Simulation summary

crystal & space group & system & theory & result \\
\hline
CoNiAu$_2$Sn$_4$ & C2/m & biaxially strained by -4.5% in the (001) plane, cell otherwise fixed & SevenNet-l3i5 (machine-learned potential) & energy relative to the unstrained cell 58.02 meV/atom; mean in-plane stress, positive in tension -11.54 GPa \\
galena (lead(II) sulfide) & Fm$\bar{3}$m & uniaxially strained by -1.2% along [001] & PET-OMat-S (machine-learned potential) & energy relative to the unstrained cell 1.570 meV/atom; uniaxial stress, positive in tension -1.570 GPa \\
NaBiS2 & R-3m & +2.25% biaxial strain in the (0001) plane, other dimensions held & DFT (PBEsol) & energy relative to the unstrained cell 7.882 meV/atom; mean in-plane stress, positive in tension 2.444 GPa \\
Ba$_3$ZrTi$_2$O$_9$ & Cmmm & uniaxially strained by +3% along [100] & rigid-ion Morse (force field) & energy relative to the unstrained cell 9.216 meV/atom; uniaxial stress, positive in tension 7.184 GPa \\
Hf3S2Se2Te2 & - & sheet, +1% biaxial strain in its plane & MACE-MPA-0 (machine-learned potential) & energy relative to the unstrained cell 1.639 meV/atom; mean in-plane stress, positive in tension 0.624 N/m \\
Y$_2$GeMoS$_8$ & I$\bar{4}$m2 & -2% (001) biaxial strain & PET-OMat-S (machine-learned potential) & energy relative to the unstrained cell 5.342 meV/atom; mean in-plane stress, positive in tension -1.801 GPa \\
sphalerite (zinc sulphide) & - & +3.6% [001]/[110] shear strain & Stillinger-Weber (force field) & energy relative to the unstrained cell 1.984 meV/atom; shear stress 0.926 GPa \\
bismuth(III) selenide (Bi$_2$Se$_3$) & Pnma & +1% (100) biaxial strain & PBE+D3(BJ) & energy relative to the unstrained cell 1.297 meV/atom; mean in-plane stress, positive in tension 0.759 GPa \\